DFT results

With B3LYP-D4/C-PCM with 12 explicit outer waters, we obtain for aqueous [Ce(H2NSO3)(H2O)8]²⁺ (tricapped trigonal prismatic, doublet, ligand bound by 1 sulfuryl O; ligand, in any protonation state: sulfamate) a mean bond length from Ce to the ligand's sulfuryl O of 2.587 Å, a mean bond length from Ce to water of 2.612 Å, a number of hydrogen bonds donated to the outer waters of 15 and a number of hydrogen bonds accepted from the outer waters of 6.

With r²SCAN+rVV10, we obtain for Be/Hf co-doped rocksalt AlN with 8.33% Be and 8.33% Hf on the cation sites (zero external stress, random alloy modelled by one Al40Be4Hf4N48 SQS) an effective coordination number of Al of 5.9, a mean bond length of Al of 2.028 Å, an effective coordination number of Hf of 5.9, a mean bond length of Hf of 2.125 Å, an effective coordination number of Be of 3.1 and a mean bond length of Be of 1.782 Å.

Calculations on the band of the symmetric C-H stretch of CH3 bonded to N (3 modes per cell) at the reacting site before the step N-Hf(NH2)(NMe2)2* + NH3 → N-Hf(NH2)2(NMe2)* + HNMe2 (earlier: Hf(NMe2)4 binds at N-H and loses NMe2 as HNMe2, then NH3 replaces the grafted group's NMe2 with NH2, releasing HNMe2) on (0001) surface of β-Si3N4 bearing 6.0 NH2 and 6.0 NH per square nanometer (A_cell = 1.5 nm²) with r²SCAN+rVV10 (remark: not checked against measurements) yield an infrared intensity (per cell, field normal to the surface) of 74 km/mol.

With r²SCAN+rVV10 on rev-vdW-DF2 geometries, we obtain for an ordered monolayer of the carboxylic acid C12H25NO2 (R-COOH → RCOO* + H*, R = 11-aminoundecyl, H* on a surface anion) on pristine m-HfO2(-111) (remark: not checked against measurements; a small difference, which magnifies errors) a reaction energy per added molecule (on going from 2.29 to 4.58 per nm², negative if favourable) of -2.9 eV.

With ωB97M-V/SMD//B3LYP-D4 with no outer waters, we obtain for the aqueous [Bi(CH3N5)(OH)2(H2O)3]⁺ ion (distorted octahedral, singlet, ligand bound by 1 ring N, protonated at ring N; ligand, in any protonation state: 5-aminotetrazolate) a HOMO energy of -9.572 eV, a LUMO energy (may be a diffuse state) of 0.642 eV, a continuum solvation energy of -333.3 kJ/mol and a dipole moment (about the center of mass) of 6.38 D.

With HSE06, we obtain for a substitutional Ir impurity at the Ti site (Ir_{Ti}) in rutile titania (#136) (charge +2, spin 3/2, about D2h symmetry, nucleus: Ti with 6 O at 1.93 to 2.06 Å, 3.63 Å from the atom with the most spin, mean of 4 alike) (remark: not checked against measurements) a quadrupole coupling eQVzz/h of ⁴⁷Ti of -22.6 MHz and a field-gradient asymmetry η of 0.86.

Calculations on Sn-doped monoclinic HfO2 (P21/c) with 6.25% of cation sites substituted (epitaxial constraint: polar phase (111), biaxial strain -2%, orientation of lowest energy for this phase, 1 SQS, Hf30Sn2O64) with HSE06 on r²SCAN+rVV10 geometries (remark: not checked against measurements; the monoclinic phase is strongly distorted) yield a highest filled level relative to the polar Pca21 film's (aligned at the anions) of -0.12 eV and a lowest empty level relative to the polar Pca21 film's (aligned at the anions) of 0.01 eV.

Calculations on the band of the Si-O stretch of OH bonded to Hf and Si (one mode per cell) at the reacting site after the step O-H* + HfCp(NMe2)3 → O-Hf(NMe2)3* + CpH on (101) surface of α-cristobalite SiO2 with 4.9 Q³ silanols/nm² (A_cell = 1.6 nm²) with PBEsol (remark: such values missed their lab check in r2SCAN+rVV10; the product may have lower forms) yield a harmonic wavenumber of 845 cm-1.

With HSE06 on r²SCAN geometries, we obtain for Ti_{i} diffusion in hexagonal molybdenum phosphide (#187) (remark: not checked against measurements; a hybrid on so coarse a k-mesh is unreliable in a metal) a migration barrier (within the (001) plane) of 0.69 eV.

With r²SCAN + T-matrix and Boltzmann transport, we obtain for a substitutional H impurity at the C site (H_{C}) in 4H-silicon carbide (polytype 4H, site C(k), defect charge -1, H off-site after relaxation, free-carrier scattering excluded, directional avg.) (remark: this method missed its lab check on dopants that give free carriers; the defect's scattering is probably a little low; rough, as it's largely extrapolated to long waves; rough, as a distortion around the defect is nearly unstable) a lattice thermal conductivity at 300 K (1e21 defects/cm³) of 28.5 W/(m K).

With r²SCAN ΔSCF, we obtain for a Ga atom (neighbours O at 1.92, 1.95, 1.99 and 2.00 Å; H at 1.63 Å; nearest metal In at 3.23 Å; 1.63 Å from the defect) at interstitial H (charge -1; as H on metal; nearest metals Ga at 1.6 Å, In at 2.9 Å, In at 3.1 Å, Zn at 3.2 Å and In at 3.3 Å) in amorphous In-Ga-Zn oxide (In:Ga:Zn = 10:1:1) (remark: not checked against measurements; a learned potential made the glass; the structure isn't a minimum in HSE06; usually not the lowest form at this charge; without the cell's charged background, about 0.2 eV higher per unit of positive charge) a core-level Ga 2p binding-energy shift (relative to its element's mean in the defect-free film) of -0.21 eV.

Calculations on the band of the wag of CH2 bonded to C and Si (mixed with the rock of CH3 bonded to C; twist of CH2 bonded to C and Si; 2 modes per cell) at the reacting site after the step O-H* + Si(nPr)Cl3 → O-Si(nPr)Cl2* + HCl on surface-hydroxylated α-Al2O3(0001) with bridge-bonded OH at an areal density of 15.3 nm⁻² (A_cell = 1.4 nm²) with r²SCAN+rVV10 (remark: not checked against measurements; the product may have lower forms) yield an infrared intensity (per cell, field normal to the surface) of 5.4 km/mol.